tetragonal SrVH₂O (No. 140)
functional: DFT (r2SCAN)
volume: 11.3 Å³/atom

monoclinic Rb₂MgPu₂S₆ (No. 12)
functional: r2SCAN+rVV10
volume: 28.3 Å³/atom